Simulation summary

PBEsol+DMFT gives CaYNi2 [P4/mmm] (on the lattice of CaYPt2) a maximum dynamically screened moment of a d shell in the paramagnetic state of 0.076 μ_B, a largest instantaneous d-shell magnetic moment of 0.952 μ_B and a quasiparticle mass enhancement of 1.212.

GGA-PBEsol gives cubic ZrCoNiZn [F-43m, No. 216] (ε_[111] = +0.5%, uniaxial) a V/N of 13.4 Å³/atom.

DFT-LDA gives tetragonal MgPt2In [I4/mmm, No. 139] ((001) in-plane biaxial strain of +3%, no out-of-plane cell relaxation) a DOS within ~0.2 eV of EF of 0.351 states/eV per atom, an average vF of 7.645 10⁵ m/s, a strain energy Es of 30.33 meV per atom and an avg. in-plane stress (+ = tension) of 9.352 GPa.

rVV10 gives GeBi2Te4 [R-3m] (-1.2% uniaxial strain along [1-100]) a calculated band gap of 0.51 eV. As measured, unstrained GeBi2Te4 (R-3m) has a band gap of 0.2 eV (0 K).

r2SCAN meta-GGA gives Li7TaO6 [R3] (-1.2% uniaxial strain along [0001]) a mean transverse strain ε_trans of 0.349 %.

r2SCAN meta-GGA gives KGaGeSe2S2 [C2] a static k value of 7.8.

optB88-vdW gives rhombohedral MnPbO3 [R-3, No. 148] a net spin moment of 0.00 μ_B/atom.

HSE06 hybrid DFT gives LaBi2O4Br [P4/mmm] (on the lattice of YBi2O4Br) a calculated band gap of 2.12 eV.

DFT-LDA gives trigonal CaCu2Te2 [P-3m1, No. 164] (remark: doubtful) a me* of 0.41 m_e.

SOGGA gives orthorhombic CuVO3 [Cmcm, No. 63] a ΔEf of -1.68 eV/atom.

PET-MAD-S 1.6 (machine-learned potential) gives trigonal MgCd4ZnS6 [P3m1, No. 156] a bulk elastic modulus of 61 GPa.

r2SCAN meta-GGA predicts that orthorhombic TiTa2Si6 [C222, No. 21] has a V/N of 14.3 Å³/atom.

GGA-PBEsol predicts that orthorhombic Ga2AlAs3 [Cmc21, No. 36] has a bulk elastic modulus of 70 GPa.

DFT-LDA gives cubic RuPt3 [Pm-3m, No. 221] a DOS within ~0.2 eV of EF of 1.448 states/eV per atom and an average vF of 3.481 10⁵ m/s.

GGA-PBEsol gives orthorhombic MgPbTi2O6 [Pmm2, No. 25] a V/N of 12.7 Å³/atom.

PET-OMat-S (machine-learned potential) gives tetragonal Ru3Al5 [P4mm, No. 99] (remark: without LO-TO splitting) a highest-frequency Γ mode without LO–TO splitting of 383 1/cm.

r2SCAN meta-GGA gives GaAl2N2P [Cm] (+1.2% biaxial strain in the (100) plane) a strain energy Es of 3.599 meV per atom and an avg. in-plane stress (+ = tension) of 3.629 GPa.

HSE06 hybrid DFT gives tetragonal Nb3Au2 [I4/mmm, No. 139] a DOS within ~0.2 eV of EF of 0.512 states/eV per atom.

HSE06 hybrid DFT predicts that tetragonal TaZn2Si [P4/mmm, No. 123] has a V/N of 14.7 Å³/atom.

mBEEF gives tetragonal ZrHf2CuN [P4/mmm, No. 123] a ΔEf of -0.76 eV/atom.

GGA-PBEsol predicts that tetragonal Ta2Cu2In [I4/mmm, No. 139] has a ΔEf of 0.16 eV/atom.

GFN1-xTB (tight binding) predicts that monoclinic ordered Si0.5Sn0.25Ge0.25 [Cc, No. 9] (remark: without LO-TO splitting) has a highest-frequency Γ mode without LO–TO splitting of 476 1/cm.

r2SCAN meta-GGA predicts that triclinic MgBeSn2P2As2 [P1, No. 1] ((001) in-plane biaxial strain of +3%, no out-of-plane cell relaxation) has a lowest zone-center optical phonon frequency (negative if imaginary) of 86.97 1/cm.

r2SCAN meta-GGA gives LaCo2Ge2 [I4/mmm] (on the lattice of LaAu2Ge2) (remark: doubtful) an orientationally averaged unscreened plasma frequency of 3.654 eV, a ħω_p,ab of 3.652 eV, a ħω_p,c of 3.656 eV, a mean ρ0 × λ over crystal directions of 20.43 10⁻¹⁶ Ω m², an in-plane ρλ product of 19.21 10⁻¹⁶ Ω m² and a ρλ product along [001] of 23.41 10⁻¹⁶ Ω m².